Calculated properties

We ran rev-vdW-DF2 on one Ag atom adsorbed on θ-TaN(0001) with NH occupying every site of the next N layer (remark: an idealized termination) and found that its distance to the nearest H atom (at its lowest site) is 2.39 Å, its height above the clean surface's outermost atom (at its lowest site) is 1.88 Å, its Bader charge (at its lowest site) is -0.19 e and its magnitude of its Hirshfeld spin moment (at its lowest site) is 0.00 μB. We ran r2SCAN+rVV10 on a single Sb adatom on Si(111), with one H on each top Si atom (remark: it has partly or wholly broken a bond of the surface) and found that its distance to the nearest H atom (at its lowest site) is 1.72 Å, its height above the clean surface's outermost atom (at its lowest site) is 1.09 Å, its Bader charge (at its lowest site) is 0.31 e and its magnitude of its Hirshfeld spin moment (at its lowest site) is 0.83 μB.